Calculated properties

compound, symmetry, case, functional, remark, result
Zr-site Ta in free-standing 1T-ZrSe₂ single layer, -, -, rev-vdW-DF2, not checked against measurements, formation energy when neutral (from bcc Ta and hcp Zr) 2.04 eV
amorphous oxide with a metal composition of In:Ga:Zn = 4:2:3, -, "O atom (bonded to 4 In at 2.16 to 2.26 Å), quenched, defect-free, sample ID 2", DFT-r2SCAN, such values missed their lab check; a learned potential made the glass, ¹⁷O C_Q 2.44 MHz; η (EFG) 0.58
zinc-blende BP, F-43m, "Naᵢ defect, net charge +1 e", DFT-HSE06, -, isotropic on-site force constant of Na 20.9 eV/Å²
free-standing (100) slab of polar orthorhombic (Pca21) ZrO₂ with 6 cation layers, -, "polar axis c, 1×2 cell, bare, doped with 1 Ti for Zr per 51 Å² cell, dopants in the outermost cation layer", r²SCAN on r²SCAN+rVV10 geometries, the same calculation in r2SCAN+rVV10 missed its lab check; includes the doped film's leaving its phase with the dopants in the middle, segregation energy ΔE_seg with respect to the slab's middle layers (negative values favour segregation) -0.256 eV per Ti
"titanium-doped Hf₀.₅Zr₀.₅O₂ in the polar Pca2_1 phase, Ti on 6.25% of cation sites", -, "in-plane lattice fixed to the polar phase's (001) plane at +1% biaxial strain, most stable orientation of this phase, one Hf₁₅Zr₁₅Ti₂O₆₄ special quasirandom structure", r²SCAN+rVV10, -, CN_eff(Ti) 5.6; mean bond length of titanium atoms 1.996 Å; CN_eff(Hf) 6.7; mean bond length of hafnium atoms 2.131 Å; CN_eff(Zr) 6.7; mean bond length of zirconium atoms 2.145 Å
fcc Al(111)/hcp Ru(0001) (4 atomic layers)/fcc Al(111) stack, -, "stacked bottom to top, max. strain 3%, parallel close-packed directions, aligned electrodes", DFT-r2SCAN, this method missed its lab check; an idealized interface, work of adhesion between the ruthenium and the upper aluminum 4.84 J/m²
H loss from Si₂H₆* to form SiH₃SiH₂* and H* on the Si-terminated (111) facet of C54-type TiSi₂ already bearing 8.8 Br adatoms per nm², -, simulation cell of 1.36 nm² in the surface plane, harmonic transition-state theory on rev-vdW-DF2, this method missed its lab check on clean surfaces' barriers; the layer has a lower arrangement that the search missed; the surface itself rearranges; the search may have missed a lower arrangement of the layer; may include a further rebuilding of the surface; the layer is metastable, "log10 of the probability of reaction per impinging gas molecule at 300 °C, provided the layer does not block it -12.8"
SiCl₃OC(CH₃)(CHC(CH₃)(O))* → SiCl₂OC(CH₃)(CHC(CH₃)(O))* + Cl* on the Si-terminated PtSi(011) surface (b < a < c), -, -, harmonic transition-state theory on RPBE//rev-vdW-DF2, -, "lg(k_rev/s⁻¹) at 300 °C, site-normalised, unit coverages -7.7; log10 γ at 300 °C, γ = reaction probability per gas-surface collision -7.7"
(101)-oriented alpha-cristobalite SiO₂ with 4.9 Q3 Si-OH surface sites per nm², -, "band of the symmetric Si-O stretch of O bonded to two Si (mixed with the skeletal bend at Si bonded to C and three O; motion of the slab's own bonds; one mode per cell) at the reacting site after the step O-H* + Si(nPr)(OMe)3 → O-Si(nPr)(OMe)2* + MeOH, lateral cell size 1.6 nm²", DFT-PBEsol, "such values missed their lab check in r2SCAN+rVV10; the product may have lower forms; less sure, as it couples to atoms that were held", harmonic wavenumber 737 cm^-1
MoF₆_ads on molybdenum (111), -, -, r²SCAN+rVV10//rev-vdW-DF2, the same calculation in rev-vdW-DF2 missed its lab check, "ΔE_ads (negative for stable adsorption) -4.07 eV; E_form (ref. Mo(s), HF(g), H₂(g)) -5.61 eV"
non-crystalline InGaZnO₄, -, "O atom (bonded to 2 In and 1 Ga; 2.74 Å from the defect) at interstitial H (charge +1; as a hydroxyl; nearest metals In at 2.5 Å, Ga at 2.5 Å, Zn at 2.5 Å, In at 2.5 Å and In at 3.0 Å)", LAK on r²SCAN geometries, "such values missed their lab check; a learned potential made the glass; the sign means little, as η is near 1", ¹⁷O C_Q -3.40 MHz
Hf₀.₅Zr₀.₅O₂ (Pca2₁), -, "coherently strained (101) film, +3% biaxial, disorder represented by one Hf₁₆Zr₁₆O₆₄ quasirandom cell, single ferroelectric domain, 1-axis long, 3-axis parallel to the fluorite-referenced polarization", DFT-r2SCAN, not checked against measurements; functionals disagree widely, piezoelectric constant e33 -3.50 C/m²
the aqueous cleavage of the Si-N bond of Si(NH2)3-N(CH3)2 (a cluster model of SiCN) by water (helped by H3PO4), -, "3 further explicit waters, etchant at 1 mol/L, associative path", r²SCAN-D4/SMD//B3LYP-D4, "this method missed its lab check; the change with temperature is unreliable; probably overstates the barrier, as another protonated group would leave first; ωB97M-V's Si-N barriers are far below those from measured etch rates", per-bond log10 TST rate (rate in s⁻¹) for 1 M etchant at T = 80 °C 0.9; per-bond log10 TST rate (rate in s⁻¹) for 1 M etchant at T = 160 °C 3.3
non-crystalline In₂O₃, -, "O atom (neighbours In at 2.16 Å (which has 5 O), In at 2.20 Å (5 O), In at 2.22 Å (5 O), In at 2.28 Å (6 O); 2.6 Å from the defect) at an O vacancy (charge +2; the missing O was bonded to 3 In; nearest metals In at 2.2 Å, In at 2.6 Å, In at 2.7 Å, In at 3.4 Å and In at 3.7 Å)", LAK with a full core hole on r²SCAN geometries, such values missed their lab check; a learned potential made the glass; includes a lasting rearrangement of the glass, "oxygen K-edge absorption threshold shift ΔE relative to the same atom in the absence of the defect -0.62 eV; O K-edge XANES centroid shift (same atom, with defect minus without) 0.30 eV"
wurtzite-type AlN with magnesium substituted on 16.7% and zirconium on 16.7% of the cation sites, -, "(0001) film, equibiaxial strain +2%, one SQS realization (Al₃₂Mg₈Zr₈N₄₈), single polarization domain", r²SCAN+rVV10, not checked against measurements, elastic stiffness C11 287 GPa; elastic stiffness C12 125 GPa; elastic stiffness C13 119 GPa; elastic stiffness C33 184 GPa; elastic stiffness C44 110 GPa
reaction H₂O₂ + GeH(GeH₃)₂(SiH₃) → H₂O + GeH(GeH₃)₂(OSiH₃) in aqueous solution, -, "1 molar in pure water, molecules treated as undissociated, explicit solvent omitted", PBE0-D3(BJ)/SMD//B3LYP-D4, checked against only a few measurements, free-energy change ΔG from reactants to products at 25 °C -393.4 kJ mol⁻¹